Simulation summary

Compound	Symmetry	Case	Theory	Remark	Result
boron-doped wurtzite Al0.75Sc0.25N (8.33% of cation sites)	-	(0001)-oriented film at +1% biaxial strain, single Al32Sc12B4N48 special quasirandom structure	DFT (PBEsol)	the same calculation in r2SCAN+rVV10 missed its lab check	thickness-extensional coupling factor squared, k_t² 23.7 %
CH2NC(CH3)NCH2* on the Ni-terminated δ-Ni2Si(100) surface (axes b < a < c)	-	-	RPBE//rev-vdW-DF2	the same calculation in rev-vdW-DF2 missed its lab check	ΔEf (vs. CH4(g), NH3(g), H2(g)) 6.38 eV
alpha-cobalt	-	vacancy-mediated Mg diffusion on the Co sublattice, path: the lowest for long-range travel	RPBE	a rival form or path lies close; this method missed its lab check	migration volume ΔVm = ∂Em/∂P 1.7 Å³; dE_m/dε for in-plane biaxial strain, (001) plane (ε > 0 in tension) -11 meV/%; minimum strain derivative of the migration barrier over orientations, uniaxial stress along [100] (tensile strain positive) -40 meV/%; maximum strain derivative of the migration barrier over orientations, uniaxial stress along [100] (tensile strain positive) 52 meV/%
isolated system of one neutral krypton atom and one neutral silver atom	-	most stable electronic state found within the spin-unrestricted approach	scalar-relativistic Hartree-Fock	unlike r2SCAN's	Nα − Nβ at R = 0.4 Å 3
Cl at the Σ5 (310)[001] symmetric tilt grain boundary in fcc Rh	-	one solute atom per 0.91 nm²	DFT (PBEsol)	only its sign in r2SCAN was checked against measurements	Rice-Wang embrittlement energy per solute atom, signed negative for embrittlers and positive for cohesion enhancers, solute at its lowest-energy site on either fracture surface -3.81 eV
silicon carbide (SiC)	P6_3mc	Ni_i at the C-terminated core of the 90° Shockley partial of a basal-plane dislocation, 4H polytype, Burgers vector 1/3⟨1-100⟩, line along ⟨11-20⟩, glide plane (0001), core structure: glide set, with the double-period reconstruction, one defect per 12.3 Å of line	DFT (r2SCAN)	-	nearest-neighbor distance of Ni at the dislocation core, charge state 0 1.96 angstrom; Löwdin Q(Ni), core site, charge state 0 0.66 e; distance r from the core center, most stable site, charge state 0 1.8 angstrom; percentage excess in Voronoi volume, in the pristine core, at its preferred site in charge state 0 -0.2 %
silicon (Si)	-	Mn interstitial, total magnetic moment 5 μB for q = +2 and 4 μB for q = +1	hybrid DFT (HSE06)	the carrier changes its orbital on the way; such barriers missed their lab check, and real ones can be far lower	Marcus-theory energy barrier to electron capture, initial charge +2 1.42 eV; classical hole capture barrier at charge +1 from the configuration coordinate diagram 0.27 eV; Marcus barrier for valence-band hole capture by the +1 charge state 0.30 eV
the reaction Ni(CH2CHCH2)(Cp)* → Ni(CH2CHCH)(Cp)* + H* on Al/Ni-terminated NiAl(110)	-	-	harmonic transition-state theory on rev-vdW-DF2	this method missed its lab check on barriers	log10(k1/s⁻¹), forward step, T = 200 °C 3.6; log10(k1/s⁻¹), forward step, T = 300 °C 5.1; log10(k1/s⁻¹), forward step, T = 400 °C 6.1; log10 of the reverse rate constant in s⁻¹ at 300 °C, per site at unit coverages -2.8; log₁₀ of the surface reaction probability per collision from the gas phase at 300 °C -6.7
a-InGaZnO4 (cooling rate 270 K/ps)	-	Zn atom (bonded to 5 O; 3.73 Å from the defect) at an O vacancy (charge 0; the missing O was bonded to 1 In and 2 Ga; nearest metals Ga at 1.7 Å, In at 2.0 Å, Ga at 2.1 Å, Ga at 3.0 Å and Zn at 3.3 Å)	DFT (r2SCAN)	such values missed their lab check; a learned potential made the glass	⁶⁷Zn NQCC (C_Q) 26.3 MHz; asymmetry parameter η of the electric field gradient tensor 0.71
aqueous-phase Si–N bond cleavage by H2O, aided by F⁻, in the SiN_x model cluster Si(OH)3-NH2	-	3 added explicit waters, c(etchant) = 1 mol/L, along the associative path	ωB97M-V/SMD//B3LYP-D4	this method missed its lab check; a lower path may exist; ωB97M-V's Si-N barriers are far below those from measured etch rates	ΔG‡ component at 25 °C from the electronic energy in vacuum -31.1 kJ mol⁻¹; continuum solvation contribution to the Gibbs energy of activation at 25 °C 31.7 kJ mol⁻¹; ZPE contribution to ΔG‡ at 25 °C 6.7 kJ mol⁻¹; thermal contribution to the activation enthalpy (excluding zero-point energy) at 25 °C -1.4 kJ mol⁻¹; −TΔS contribution to ΔG‡ at 25 °C 52.4 kJ mol⁻¹
gas-phase reaction Hf(CH3)2Cp2 + cyclo[NHSiH2NHSiH2] → Hf(cyclo[NSiH2NHSiH2])(CH3)Cp2 + CH4	-	second reactant: a molecular model of a silazane ring of two Si; surface modeled: silicon nitride	ωB97M-V//ωB97X-D3(BJ)	not checked against measurements; a structure keeps a stray imaginary mode	activation enthalpy ΔH‡ at 298 K for the singlet pathway from isolated reactants 46.8 kJ mol⁻¹
gas-phase dissociation CHCl=CHCl⁺ → CHCl⁺ + CHCl	-	parent molecule: (Z)-1,2-dichloroethylene	ωB97M-V//ωB97X-D3(BJ)	not checked against measurements; a ground state's spin is unsure; the ion is twisted about the double bond	dissociation energy at 0 K 6.26 eV
amorphous In-Ga-Zn-O (In:Ga:Zn = 3:2:1)	-	Zn atom (bonded to 5 O; to 4 O without the defect; 3.99 Å from the defect) at an O vacancy holding one H (charge -1; as H on metal; the missing O was bonded to 2 In, 1 Ga and 1 Zn; nearest metals Ga at 2.1 Å, In at 2.1 Å, Zn at 2.4 Å, In at 2.5 Å and In at 3.6 Å)	DFT (r2SCAN)	such values missed their lab check; a learned potential made the glass; metals trap two of the electrons, and in HSE06 such forms are almost never as stable as charge +1; includes a lasting rearrangement of the glass	⁶⁷Zn NQCC (C_Q) -32.5 MHz; asymmetry parameter η of the electric field gradient tensor 0.85
m-hafnium oxide	-	complex formed by a substitutional Si impurity at the Hf site and a substitutional N impurity at the O site, global-minimum configuration found for each charge state	hybrid DFT (HSE06)	not checked against measurements	change in charged-state formation energy at EF = VBM, q = -1, hydrostatic ΔV/V = -1.5% 64 meV; change in charged-state formation energy at EF = VBM, q = -1, hydrostatic ΔV/V = +1.5% -38 meV; strain-induced shift in formation energy under -2% in-plane biaxial strain on (001), q = -1, EF = E_VBM -204 meV; strain-induced shift in formation energy under +2% in-plane biaxial strain on (001), q = -1, EF = E_VBM 78 meV; change in defect formation energy at -1% strain under uniaxial stress along [100], charge state -1, Fermi level at the VBM 15 meV; change in defect formation energy at +1% strain under uniaxial stress along [100], charge state -1, Fermi level at the VBM -8 meV
TaI5(ads) → TaI4(ads) + I(ads) on Al-terminated Al3Ta(110)	-	-	optB88-vdW//rev-vdW-DF2	the same calculation in rev-vdW-DF2 missed its lab check	reaction barrier measured from the adsorbed reactant 0.17 eV; Ea,app (from the gas-phase reactant) -2.49 eV
amorphous In-Ga-Zn-O (In:Ga:Zn = 2:1:1)	-	In atom (neighbours O at 2.10, 2.13, 2.17, 2.17 and 2.19 Å; nearest metal In at 3.16 Å; 2.13 Å from the defect) at an O vacancy (charge +1; the missing O was bonded to 3 In; nearest metals In at 1.8 Å, In at 2.1 Å, In at 2.3 Å, In at 3.1 Å and Ga at 3.3 Å)	DFT (r2SCAN)	not checked against measurements; a learned potential made the glass; it may ionize in a larger cell; this method's Ga and In couplings were 30 to 70% too small in two measured radicals; the isotropic part lacks core polarization; this form is never the stable one in HSE06	isotropic hyperfine interaction with the indium-115 nucleus 658 MHz; ¹¹⁵In hyperfine interaction along the principal axis of weakest coupling 633 MHz; ¹¹⁵In HFCC (intermediate-magnitude principal component) 635 MHz; ¹¹⁵In hyperfine interaction along the principal axis of strongest coupling 706 MHz
single Bi atom on freestanding pristine monolayer 1T-SnS2	-	-	HSE06+rVV10 on r2SCAN+rVV10 geometries	the same calculation in r2SCAN+rVV10 missed its lab check; may not be converged	binding energy at the global-minimum site with respect to the free atom, positive if bound 1.25 eV; energy at the top of the pass-through barrier, relative to the atom far from the sheet 2.56 eV
rock salt tantalum carbide	-	-	RPBE	not checked against measurements	G/A (ballistic) across (001) 0.929 ×10¹⁵ S/m²; G/A (ballistic) across (110) 1.06 ×10¹⁵ S/m²; G/A (ballistic) across (111) 1.12 ×10¹⁵ S/m²; ⟨G/A⟩ in the ballistic limit, averaged over all plane normals 1.06 ×10¹⁵ S/m²
third intermediate in the aqueous cleavage of the Si-Ge bond of SiF3-GeH3 (a cluster model of SiGe) by HF2⁻	-	3 further explicit waters, etchant at 1 mol/L, associative path; at this point: with the bond broken and a new group on the center	B3LYP-D4/C-PCM	-	length of the Si–Ge bond to the leaving group 4.332 angstrom
amorphous SiO2 surface with an OH density of 4.1 nm⁻²	-	reaction O-H* + MoO2Cl2 → O-MoO2Cl* + HCl at a full inhibitor layer of trimethoxy(propyl)silane (bound by Si(nPr)(OMe)3 + H* → SiC5H13O2* + CH4O; 2.8 per nm²), surface cell area 1.45 nm²	r2SCAN+rVV10	not checked against measurements; one patch of a glass that a learned potential made; the slab has a lower form	transition-state energy referenced to the reactants at infinite separation 0.90 eV; barrier height measured from the adsorbed state 1.33 eV; E(adsorbed products) − E(separated reactants) 0.86 eV; reaction energy from the separated reactants to the separated products 0.54 eV
TiO2:Al (rutile, 2 Al_Ti + 1 V_O in 8 f.u.)	-	energetically preferred among sampled configurations, (001) thin film coherent with RuO2, Cm structure	r2SCAN+rVV10	not checked against measurements	normalised weight w_O at the valence band edge 0.98; CBM Ti fraction 0.89; CBM O fraction 0.09
Si on C's site near the interface of SiO2 on the polar faces of 4H-SiC	-	0.4 Å into the 4H-SiC from interface 2, the C face, (000-1), of 4H-SiC against SiO2, at a site bonded to 4 Si	hybrid DFT (HSE06)	one site in one model; a metastable level; includes a wider rearrangement of the stack; not converged with the cell's size; this method missed its lab check; includes rebonding	vertical -2-to--1 level measured from the valence band maximum of 4H-SiC 1.74 eV; lattice relaxation energy following the vertical -2 → -1 transition 1.05 eV; total mass-weighted displacement, -1/-2 12.0 amu^½ Å
gas-phase ion-pair formation e⁻ + styrene → C8H7⁺ (SMILES [CH]=Cc1ccccc1) (rearranged) + H⁻ + e⁻	-	-	B2GP-PLYP-D3(BJ)//ωB97X-D3(BJ)	not checked against measurements	0 K thermochemical threshold energy 10.44 eV
the gas-phase reaction GaMe2(iBu) → GaHMe2 + Me2C=CH2	-	-	r2SCAN-D4//PBE0-D3(BJ)	the same calculation in ωB97M-V missed its lab check	ΔH‡ (298 K), one step 106.9 kJ mol⁻¹
reaction Ti(CH3CH(CH2)CH3)(CH3)Cl2* + H* → Ti(CH3)Cl2* + CH3CH(CH3)CH3* on Al-terminated γ-TiAl(110)	-	-	r2SCAN+rVV10//rev-vdW-DF2	this method puts whole depositions too far uphill; the energy of spin polarization is rev-vdW-DF2's; the slab's lower magnetic state isn't used	reaction energy with each species adsorbed separately 0.17 eV
the gas-phase dissociation Ta(NtBu)H2 → TaH2 + NtBu	-	-	r2SCAN-D4//ωB97X-D3(BJ)	not checked against measurements; a ground state's spin is unsure	BDE at 0 K 6.28 eV
isolated system of one neutral zirconium atom and one neutral cadmium atom	-	zero of energy at infinitely separated atoms, lowest electronic state obtained	scalar-relativistic PBE0	not checked against measurements	interaction potential at an internuclear distance of 2.2 Å 1.659 eV; interaction potential at an internuclear distance of 2.4 Å 0.370 eV; interaction potential at an internuclear distance of 2.6 Å -0.224 eV; interaction potential at an internuclear distance of 2.8 Å -0.452 eV
bixbyite yttrium oxide	-	substitutional N impurity at the O site, charge +2, spin 1/2, about C1 symmetry, nucleus: Y with 5 O at 2.17 to 2.28 Å and 1 N at 2.55 Å, 2.55 Å from the atom with the most spin, mean of 2 alike	r2SCAN on HSE06 geometries	the isotropic part lacks core polarization	isotropic HFCC of ⁸⁹Y -14.1 MHz; anisotropic ⁸⁹Y hyperfine parameter b (A∥ = a + 2b) -3.25 MHz
α-quartz germanium dioxide	P3_121	substitutional Ru impurity at the Ge site	DD-RSH-CAM	less sure for a partly filled d or f shell; the host's gap may be too wide	transition level ε(−/3−) measured from the VBM 7.91 eV; transition level ε(−/3−) measured down from the CBM 0.75 eV
substitutional H_O defect at the (100) 180° domain wall of Pca2_1 Hf0.5Zr0.5O2	-	with the tetragonal pattern reversed and the polar layers in register, cations ordered in planes that alternate along c, charge +1, defect at (0.25, 0.75, 0.25) of the non-polar parent's cell, 3-fold O site, one defect per 51 Å² of wall	PBEsol on r2SCAN+rVV10 geometries	not checked against measurements; the two domains differ here, though by symmetry they shouldn't; the wall doesn't stay at some places; the wall slides freely from some places; uncorrected for its images' field, which can attract the wall	defect–domain-wall binding energy (positive = attractive) 0.331 eV
heavily doped Si (Fd-3m) with Te substituting for 0.463% of the host atoms (2.3×10²⁰ cm⁻³)	-	host at its undoped r2SCAN lattice constants, with an ordered array of neutral impurities	DFT (r2SCAN)	not checked against measurements	calculated lattice-strain component of ΔEg upon doping 0.004 eV
Si3Ge (P-4m2) with B on 1.56% of the Ge sites (1.9×10²⁰ cm⁻³)	-	ordered alloy, periodic array of neutral dopants, at the undoped r2SCAN lattice, no spin-orbit coupling	LAK on r2SCAN geometries	the same calculation in HSE06 missed its lab check	Drude optical mass parallel to c for the rigid valence bands of the undoped host with the same number of holes 0.326 m₀; Drude optical mass transverse to c for the rigid valence bands of the undoped host with the same number of holes 0.330 m₀